Crystal; Symmetry; System; Theory; Remark; E_surf [J/m^2]
Al₄Cu₂Ag (100); #107; 6.9-Å-thick slab; PET-MAD-S 1.6 (machine-learned potential); doubtful: the cell's symmetry or starting geometry may have kept it from a lower structure; 1.29
Pd₂BaP₄ (100); #139; 3.4-Å-thick slab; rVV10; -; 0.84
MnCaAsH (100); #129; 3.8-Å-thick slab; mBEEF; doubtful: it includes the strain energy of another functional's geometry; 0.83
Cu₂Ca₂PAs (11-20); #187; 6.1-Å-thick slab; PET-MAD-S 1.6 (machine-learned potential); -; 1.22
Cu₅Ag (010); #65; 5.5-Å-thick slab; SevenNet-l3i5 (machine-learned potential); -; 1.53
HfNb2N; P4/nmm; (100) surface, 8.1 Å film; HSE06 hybrid DFT; doubtful: it includes the strain energy of another functional's geometry; 2.40
Zn₂Ni₆Pt (100); #12; 3.8-Å-thick slab; HISS; doubtful: it includes the strain energy of another functional's geometry; 1.25
Zr₂HfC₃ (10-10); #164; 11.4-Å-thick slab; MACE-MPA-0 (machine-learned potential); -; 3.43
GaCu₂NiSc₄ (11-20); #166; 4.5-Å-thick slab; r²SCAN+rVV10; -; 1.51
Cu2GeS2Se; Imm2; (010) surface, 11.2 Å film; GAM; doubtful: it includes the strain energy of another functional's geometry; 0.26
Cs₂SeF₄Cl₂ (101); #87; 11.6-Å-thick slab; HSE06 hybrid DFT; doubtful: it includes the strain energy of another functional's geometry; 0.08
ScKSe₂ (11-20); #166; 9.9-Å-thick slab; PET-MAD-S 1.6 (machine-learned potential); -; 0.59
Cd₅SSeTe₃ (010); #8; 4.4-Å-thick slab; TM; doubtful: it includes the strain energy of another functional's geometry; 0.28
In₂AgSbTe₂ (110); #36; 13.7-Å-thick slab; r2SCAN meta-GGA; -; 0.23
In₂Mg₃Ca₃ (10-10); #189; 20.8-Å-thick slab; PET-OMat-S (machine-learned potential); -; 0.74
Rh₂FeTi₃ (110); #123; 6.2-Å-thick slab; DFT-LDA; doubtful: it includes the strain energy of another functional's geometry; 2.50
Sn₆InCu₃Au₂ (10-10); #164; 11.2-Å-thick slab; r2SCAN meta-GGA; -; 0.59
Mg2AgAlSe4; I-42m; (100) surface, 8.9 Å film; HSE06 hybrid DFT; -; 0.71
Ni₈Co₄Fe (100); #12; 11.6-Å-thick slab; HSE06 hybrid DFT; doubtful: it includes the strain energy of another functional's geometry; 2.05
NiV (110); #123; 8.8-Å-thick slab; HSE06 hybrid DFT; doubtful: it includes the strain energy of another functional's geometry; 2.90
Zn₃CdMgTe₅ (010); #8; 8.8-Å-thick slab; WC; doubtful: it includes the strain energy of another functional's geometry; 0.33
Ca4PdIn; C2/c; (110) surface, 14.5 Å film; HSE06 hybrid DFT; doubtful: it includes the strain energy of another functional's geometry; 0.60
BiLaCa₂O₆ (11-20); #148; 6.0-Å-thick slab; SOGGA; doubtful: it includes the strain energy of another functional's geometry; 0.97
matlockite-type TbOCl (100); -; 5.8-Å-thick slab; DFT (PBEsol); -; 0.87